Computed values

compound & case & theory & remark & quadrupole coupling C_Q of ⁷¹Ga [MHz] \\
\hline
amorphous GaZnO_x (Ga/Zn = 1/2) & Ga atom (bonded to 4 O; 2.99 Å from the defect) at interstitial H (charge +1; as a hydroxyl; nearest metals Zn at 2.5 Å, Zn at 2.5 Å, Zn at 2.5 Å, Zn at 2.8 Å and Zn at 2.8 Å) & HSE06 on r2SCAN geometries & such values missed their lab check; a learned potential made the glass & -14.4 \\